Simulation summary

According to B3LYP-D4/C-PCM, the second intermediate in the aqueous cleavage of the Si-N bond of Si(NH2)(OH)2-N(SiH3)2 (a cluster model of silicon nitride) by OH⁻ with N(CH3)4⁺ (3 further explicit waters, etchant at 1 mol/L, its parts already together, associative path; at this point: adduct) has a Si–N distance to the leaving group of 1.834 Å.

At the harmonic transition-state theory on rev-vdW-DF2 level, SiH$_3$CH$_3$* → CH$_3$* + SiH$_3$* on Si/NbSi$_2$(10$\bar{1}$2) (Si-terminated substrate, 13.7 added Si/nm²) (slab cell with a surface area of 1.53 nm²) (remark: this method missed its lab check on clean surfaces' barriers; the layer has a lower arrangement that the search missed) shows a log10(k$_1$/s⁻¹), forward step, T = 200 °C of -5.7, a log10(k$_1$/s⁻¹), forward step, T = 300 °C of -2.8, a log10(k$_1$/s⁻¹), forward step, T = 400 °C of -0.8 and a log10 of the reactive sticking coefficient at 300 °C of -14.5.

At the G0W0@ωB97X-D3(BJ)//ωB97X-D3(BJ) level, gaseous Ga(OiPr) (name: isopropoxogallium) (remark: not checked against measurements) shows an IE of occupied level 2, numbered from the top with degenerate levels merged of 9.9 eV, an IE of occupied level 3, numbered from the top with degenerate levels merged of 10.7 eV, an IE of occupied level 4, numbered from the top with degenerate levels merged of 12.8 eV, an IE of occupied level 5, numbered from the top with degenerate levels merged of 13.9 eV, an IE of occupied level 6, numbered from the top with degenerate levels merged of 14.0 eV and an IE of occupied level 7, numbered from the top with degenerate levels merged of 14.7 eV.

At the DFT (PBEsol) level, Zr on Au's site at the 1/2⟨110⟩ edge dislocation in gold [Fm$\bar{3}$m] (dislocation with b = 1/2⟨110⟩ lying along ⟨112⟩ in the (111) slip plane, defect–image distance 10.0 Å along the line) shows a distance between Zr and its closest neighboring atom at the core of 2.81 Å, a Löwdin atomic charge of Zr at the dislocation core of -0.04 e, a lowest-energy site to core center distance of 4.9 Å and a Voronoi excess volume of its most favourable core site before segregation of 5.3 %.

According to r2SCAN-D4/SMD//B3LYP-D4, the aqueous cleavage of the Si-C bond of SiF3-CH2Si(OH)3 (a cluster model of SiC or SiCO) by HF (3 further explicit waters, etchant at 1 mol/L, associative path) (remark: this method missed its lab check) has a Gibbs free energy of the reactant complex relative to the separated reactants at 25 °C of 14.9 kJ mol⁻¹, a relative Gibbs energy of TS1 (Si-F bond forming and H transfer, 25 °C, separated reactants taken as zero) of 27.2 kJ mol⁻¹, a Gibbs free energy change for forming the intermediate adduct from the separated reactants at 25 °C of 8.3 kJ mol⁻¹, a free energy of the second transition state with respect to the isolated reactants, Si–O bond making, Si–C bond breaking and H transfer, 25 °C of 118.0 kJ mol⁻¹ and a free energy of the product complex with respect to the isolated reactants at 25 °C of -86.0 kJ mol⁻¹.

At the PBE0-D3(BJ)/SMD//B3LYP-D4 level, Ge–H bond oxidation in GeH$_3$-H by aqueous H$_2$SO$_5$ (3 more explicit waters, c(etchant) = 1 mol/L, etchant preassembled, oxidation in one step) (remark: this method missed its lab check) shows a Gibbs free energy of the reactant complex relative to the separated reactants at 25 °C of 26.6 kJ mol⁻¹, a Gibbs free energy of activation from the separated reactants, Ge–O and H–O forming, Ge–H and O–O breaking, H transferred, T = 25 °C of 96.9 kJ mol⁻¹ and a free energy of the product complex with respect to the isolated reactants at 25 °C of -368.2 kJ mol⁻¹.

At the HISS level, a carbon substitutional on silicon next to a germanium substitutional on silicon in alpha-quartz silica (total spin moment of 0 μB in the 0 charge state and 1 μB in the -1 charge state) (remark: one charge is never the lowest (negative U); from an extrapolated curve; such values missed their lab check) shows a relaxation energy in charge state -1, from the equilibrium geometry of charge state 0 of 2.81 eV.

At the DFT (PBEsol) level, randomly placed interstitial O atoms in titanium disilicide [Cmcm] (6.1 per 100 lattice sites, begun on the site that a later DFT search found) shows a shortest O–O distance of 2.46 Å, a minimum O–Ti nearest-neighbor distance of 2.01 Å, a minimum O–Si nearest-neighbor distance of 1.66 Å, a shortest Ti–Ti distance of 3.11 Å, a minimum Ti–Si nearest-neighbor distance of 2.43 Å and a shortest Si–Si distance of 2.29 Å.

According to RPBE//rev-vdW-DF2, the elementary step Ir(CH$_2$CHCH$_2$)$_3$* → Ir(CH$_2$CHCH$_2$)$_2$* + CH$_2$CHCH$_2$* on Ir(111) at an O precoverage of 7.4 nm⁻² (slab cell with a surface area of 1.61 nm²) (remark: the reactant is unbound in this method, so this means little) has an activation energy from the adsorbed reactant of 0.64 eV.

At the r2SCAN+rVV10 level, NF$_3$ adsorption on GaN(0001) covered by NH$_2$ on 0.75 and NH$_3$ on 0.25 of the top Ga atoms (associative (non-dissociative) adsorption at 0.95 nm⁻²) (remark: the slab has an unscreened polarization field) shows a shortest nonbonded N···H distance between adsorbate N and surface H of 2.74 Å and a largest F-N bond length change upon adsorption of 0.009 Å.

According to hybrid DFT (HSE06), CH on Se's site in free-standing monolayer 1T-HfSe2 (remark: a shallow level, mostly set by the cell's size; depends on the cell's size; such values missed their lab check) has a (0/−1) CTL above the VBM of 0.21 eV, a (0/−1) CTL below the CBM of 1.15 eV and an ε(0/-1) − E$_{vac}$ of -5.93 eV.

According to DFT (r2SCAN), H interstitial near the Ge(001) interface with GeO$_2$ (2.5 Å into the Ge from interface 2, bonded to 1 O at charge +1, bonded to 1 Ge at charge -1, Fermi level at the VBM of Ge, against H2 molecules) (remark: one site in one model; includes a wider rearrangement of the stack; not checked against measurements) has a ΔH$_f$ (q = 0) of 1.35 eV and a ΔH$_f$ (q = -1) of 1.32 eV.

At the rev-vdW-DF2 level, MoO2F2 adsorbed on Mo(110) precovered with 10.7 O per nm² (1.12 nm² cell) (remark: this method missed its lab check on clean surfaces; the layer rearranges into a higher form than its reference, and a lower one may exist; it may split as it lands; the layer has a lower arrangement that the search missed) shows an adsorption energy penalty vs. the clean surface (positive = weaker binding) of 1.54 eV.

According to DFT (r2SCAN), a boron substitutional on gallium next to an oxygen substitutional on arsenic in gallium arsenide (charge -1, Cs symmetry, local vibrational mode: the 2nd highest of 4) has a ¹¹B→¹⁰B isotope shift of the harmonic frequency for the defect's B atom of 24.3 cm^-1 and a harmonic wavenumber shift Δν on substituting ¹⁸O for ¹⁶O at the defect's oxygen site of -1.0 cm^-1.

At the r2SCAN+rVV10 level, a surface Zn atom (bonded to 5 O, and to Cl of the adsorbate; 1.0 Å below the adsorbate-free surface's top heavy atom) beside intact adsorbed BCl3 on hydroxyl-terminated wurtzite ZnO(0001) with bridging OH at a surface density of 5.6 nm⁻² (adsorbed at a surface density of 0.92 × 10¹⁴ per cm²) (remark: the slab has an unscreened polarization field; at best metastable, as a reacted form is lower; a bond of the surface opens) shows a shortest Zn-O bond distance of 2.07 Å, a largest bonded Zn–O distance of 2.21 Å and a length of the Zn-Cl bond to the adsorbed species of 2.61 Å.

At the r2SCAN+rVV10 level, the band of the Hf-O stretch of O bonded to C and Hf (mixed with the O-C stretch of CH3 bonded to O; 2 modes per cell) at the reacting site after the step Si-H* + Hf(OMe)4 → Si-Hf(OMe)3* + MeOH on H-terminated Si(100)-(2×1) (one H per dimer atom) (1.2 nm² per periodic cell) (remark: the product may have lower forms) shows a mean harmonic wavenumber weighted by IR intensity of 503 cm^-1 and a harmonic band position after H → D exchange of 474 cm^-1.